We ran HSE06 hybrid DFT on CuCoAs (copper cobalt arsenide) [P4/nmm, no. 129] and found that its DOS near EF (about ±0.4 eV) is 0.220 states/eV per atom, its degree of spin polarisation around EF is 26.10 % and its maximum spin magnetic moment on a single atom is 1.821 μB.
When W [Pm-3n] is calculated with DFT (PBEsol), the DOS near EF (about ±0.4 eV) is 0.439 states/eV per atom.